Simulation summary

crystal  space group  functional  result
C₁₆H₁₅NOS  P1  r2SCAN+rVV10 shifted to the HSE06 gap  direct-transition absorption onset at α = 1 × 10⁴ cm⁻¹ 3.06 eV; theoretical offset of the absorption onset above the band gap 0.20 eV; direct-transition absorption onset at α = 10 × 10⁴ cm⁻¹ 3.31 eV; direct-transition absorption coefficient α(589 nm) 0.00 per μm; ideal solar conversion efficiency of a 0.5 micron thick PV cell without phonon-assisted absorption 3.4 %
NiInTeO₆  P4₂nm  r2SCAN+U  main component Vzz of the EFG tensor at Ni -9.33 ×10²¹ V/m²; asymmetry parameter of the electric field gradient at Ni 0.07; Ni quadrupolar coupling constant CQ (absolute value) 36.5 MHz; highest Ni NQR frequency 18.3 MHz; main component Vzz of the EFG tensor at In -7.13 ×10²¹ V/m²; asymmetry parameter of the electric field gradient at In 0.28
YCu₄Au₈ intermetallic  I4/mmm  r²SCAN  main component Vzz of the EFG tensor at Y 1.36 ×10²¹ V/m²; asymmetry parameter of the electric field gradient at Y 0.00; main component Vzz of the EFG tensor at Cu 2.39 ×10²¹ V/m²; asymmetry parameter of the electric field gradient at Cu 0.69; Cu quadrupolar coupling constant CQ (absolute value) 12.7 MHz; highest Cu NQR frequency 6.84 MHz
UFe₂Ge₂ (uranium iron germanide)  I4/mmm  r²SCAN  magnitude of the U spin magnetic moment with spin-orbit coupling 2.28 μB; magnitude of the Fe spin magnetic moment with spin-orbit coupling 2.78 μB; net spin moment with SOC 2.70 μB per formula unit